DFT results

Calculations on gaseous GeBr3I (name: tribromoiodogermane) with B2GP-PLYP-D3(BJ)//ωB97X-D3(BJ) (remark: not checked against measurements; probably a little low, as the bonds to iodine come out too short) yield a vertical electron affinity of 1.39 eV and an anion vertical detachment energy of 3.22 eV. Calculations on gaseous PdI (name: palladium monoiodide) with B2GP-PLYP-D3(BJ)//ωB97X-D3(BJ) (remark: not checked against measurements; includes a large, rough spin-orbit shift; probably a little low, as the bonds to iodine come out too short) yield a vertical electron affinity of 2.36 eV and an anion vertical detachment energy of 2.37 eV. Calculations on gaseous SnOI2 (name: diiodooxotin) with B2GP-PLYP-D3(BJ)//ωB97X-D3(BJ) (remark: not checked against measurements; probably a little low, as the bonds to iodine come out too short) yield a vertical electron affinity of 1.72 eV and an anion vertical detachment energy of 3.87 eV. Calculations on gaseous CdI (name: cadmium monoiodide) with PBE0-D3(BJ)//ωB97X-D3(BJ) (remark: not checked against measurements; probably a little low, as the bonds to iodine come out too short) yield a vertical electron affinity of 2.00 eV and an anion vertical detachment energy of 2.54 eV. Calculations on gaseous GaMeI (name: iodo(methyl)gallium) with ωB97M-V//ωB97X-D3(BJ) (remark: not checked against measurements; probably a little low, as the bonds to iodine come out too short) yield a vertical electron affinity of 1.49 eV and an anion vertical detachment energy of 2.50 eV. With ωB97M-V//ωB97X-D3(BJ), we obtain for gaseous RuI(CO)3 (name: tricarbonyliodoruthenium) (remark: not checked against measurements; probably a little low, as the bonds to iodine come out too short) a vertical electron affinity of 2.46 eV and an anion vertical detachment energy of 3.46 eV. With r²SCAN-D4//ωB97X-D3(BJ), we obtain for gaseous RuF(CO) (name: carbonylfluororuthenium) (remark: not checked against measurements) a vertical electron affinity of 2.10 eV, an adiabatic electron affinity of 2.34 eV and an anion vertical detachment energy of 2.55 eV. With B2GP-PLYP-D3(BJ)//ωB97X-D3(BJ), we obtain for gaseous Ru(OH) (name: hydroxoruthenium) (remark: not checked against measurements; not a one-electron transition, so may not be a spectrum's first strong band) a vertical electron affinity of 0.88 eV. With ωB97M-V//ωB97X-D3(BJ), we obtain for gaseous Hf(EtCp) (name: (ethylcyclopentadienyl)hafnium) (remark: not checked against measurements) a vertical electron affinity of 0.11 eV. Calculations on gaseous SiBrI (name: bromoiodosilylene) with ωB97M-V//ωB97X-D3(BJ) (remark: not checked against measurements) yield a vertical electron affinity of 1.26 eV, an adiabatic electron affinity of 1.54 eV and an anion vertical detachment energy of 1.68 eV. With CCSD(T)//ωB97X-D3(BJ), we obtain for gaseous GeMeI (name: iodo(methyl)germanium) (remark: not checked against measurements; probably a little low, as the bonds to iodine come out too short) a vertical electron affinity of 1.10 eV and an anion vertical detachment energy of 1.38 eV. Calculations on gaseous MoCl2(CO) (name: carbonyldichloromolybdenum) with B2GP-PLYP-D3(BJ)//ωB97X-D3(BJ) (remark: not checked against measurements; a ground state's spin is unsure; spin-contaminated) yield a vertical electron affinity of 2.07 eV. With r²SCAN-D4//ωB97X-D3(BJ), we obtain for gaseous GeBrI (name: bromoiodogermylene) (remark: not checked against measurements; probably a little low, as the bonds to iodine come out too short) a vertical electron affinity of 1.56 eV and an anion vertical detachment energy of 1.91 eV. With PBE0-D3(BJ)//ωB97X-D3(BJ), we obtain for gaseous Ge(O)H2 (name: dihydridooxogermanium) (remark: not checked against measurements) a vertical electron affinity of 0.58 eV, an adiabatic electron affinity of 1.15 eV and an anion vertical detachment energy of 1.96 eV. With ωB97M-V//ωB97X-D3(BJ), we obtain for gaseous Ni(MeCp)H (name: hydrido(methylcyclopentadienyl)nickel) (remark: not checked against measurements; the double hybrid and the other functionals disagree) a vertical electron affinity of 1.00 eV and an adiabatic electron affinity of 1.22 eV. Calculations on gaseous AsH2I (name: iodoarsine) with PBE0-D3(BJ)//ωB97X-D3(BJ) (remark: not checked against measurements; probably a little low, as the bonds to iodine come out too short) yield a vertical electron affinity of 0.33 eV and an anion vertical detachment energy of 2.24 eV. Calculations on gaseous RuEt(CO)2 (name: dicarbonyl(ethyl)ruthenium) with ωB97M-V//ωB97X-D3(BJ) (remark: not checked against measurements; unsure, as CCSD(T) disagrees) yield a vertical electron affinity of 1.35 eV and an adiabatic electron affinity of 1.50 eV. With PBE0-D3(BJ)//ωB97X-D3(BJ), we obtain for gaseous TaI4 (name: tantalum tetraiodide) (remark: not checked against measurements; probably a little low, as the bonds to iodine come out too short) a vertical electron affinity of 2.13 eV and an anion vertical detachment energy of 2.48 eV. With r²SCAN-D4//ωB97X-D3(BJ), we obtain for gaseous IrCl (name: iridium monochloride) (remark: not checked against measurements; includes a large, rough spin-orbit shift) a vertical electron affinity of 1.77 eV. Calculations on gaseous CrO2F2 (name: difluorodioxochromium) with CCSD(T)//ωB97X-D3(BJ) (remark: not checked against measurements; a large triples correction) yield a vertical electron affinity of 2.54 eV, an adiabatic electron affinity of 3.31 eV and an anion vertical detachment energy of 3.64 eV. With PBE0-D3(BJ)//ωB97X-D3(BJ), we obtain for gaseous FeI(CO) (name: carbonyliodoiron) (remark: not checked against measurements; probably a little low, as the bonds to iodine come out too short) a vertical electron affinity of 1.18 eV and an anion vertical detachment energy of 1.55 eV. With ωB97M-V//ωB97X-D3(BJ), we obtain for gaseous TiF2(NH3) (name: amminedifluorotitanium) (remark: not checked against measurements; spin-contaminated) a vertical electron affinity of 0.18 eV, an adiabatic electron affinity of 0.26 eV and an anion vertical detachment energy of 0.27 eV. With B2GP-PLYP-D3(BJ)//ωB97X-D3(BJ), we obtain for gaseous InBr3(NCMe) (name: (acetonitrile)tribromoindium) (remark: not checked against measurements; an electronic state is unsure) a vertical electron affinity of 0.12 eV. Calculations on gaseous Ta(NtBu) (name: (tert-butylimido)tantalum) with B2GP-PLYP-D3(BJ)//ωB97X-D3(BJ) (remark: not checked against measurements; spin-contaminated) yield a vertical electron affinity of 0.11 eV, an adiabatic electron affinity of 0.22 eV and an anion vertical detachment energy of 0.30 eV. Calculations on gaseous FeBr2(CO)2 (name: dibromodicarbonyliron) with B2GP-PLYP-D3(BJ)//ωB97X-D3(BJ) (remark: not checked against measurements; spin-contaminated) yield a vertical electron affinity of 1.67 eV, an adiabatic electron affinity of 2.50 eV and an anion vertical detachment energy of 3.00 eV. With PBE0-D3(BJ)//ωB97X-D3(BJ), we obtain for gaseous TeI (name: tellurium monoiodide) (remark: not checked against measurements; probably a little low, as the bonds to iodine come out too short) a vertical electron affinity of 2.17 eV and an anion vertical detachment energy of 2.29 eV. Calculations on gaseous HfCp(NMe2) (name: (cyclopentadienyl)(dimethylamido)hafnium) with B2GP-PLYP-D3(BJ)//ωB97X-D3(BJ) (remark: not checked against measurements; spin-contaminated) yield a vertical electron affinity of 0.24 eV, an adiabatic electron affinity of 0.33 eV and an anion vertical detachment energy of 0.35 eV. Calculations on gaseous Co(EtCp)2 (name: bis(ethylcyclopentadienyl)cobalt) with r²SCAN-D4//ωB97X-D3(BJ) (remark: not checked against measurements) yield a vertical electron affinity of 0.16 eV, an adiabatic electron affinity of 0.49 eV and an anion vertical detachment energy of 1.06 eV. Calculations on gaseous Co(NMe2)2 (name: bis(dimethylamido)cobalt) with r²SCAN-D4//ωB97X-D3(BJ) (remark: not checked against measurements; not a one-electron transition, so may not be a spectrum's first strong band) yield a vertical electron affinity of 1.01 eV and an anion vertical detachment energy of 1.13 eV. With PBE0-D3(BJ)//ωB97X-D3(BJ), we obtain for gaseous CoI(CO) (name: carbonyliodocobalt) (remark: not checked against measurements; probably a little low, as the bonds to iodine come out too short) a vertical electron affinity of 1.45 eV and an anion vertical detachment energy of 1.94 eV. With CCSD(T)//ωB97X-D3(BJ), we obtain for gaseous InClI (name: chloroiodoindium) (remark: not checked against measurements; probably a little low, as the bonds to iodine come out too short) a vertical electron affinity of 2.70 eV and an anion vertical detachment energy of 3.62 eV. With r²SCAN-D4//ωB97X-D3(BJ), we obtain for gaseous CuHCl (name: chlorohydridocopper) (remark: not checked against measurements; the double hybrid and the other functionals disagree) a vertical electron affinity of 3.45 eV, an adiabatic electron affinity of 3.42 eV and an anion vertical detachment energy of 3.49 eV.